1. HfZr3S2Se4Te2, sheet: r2SCAN+rVV10 (remark: doubtful: it includes the strain energy of another functional's geometry) enthalpy of mixing from the two-dimensional end members Hf$_{2}$SSe$_{2}$Te and Zr$_{2}$SSe$_{2}$Te of the same structure type -0.070 meV atom⁻¹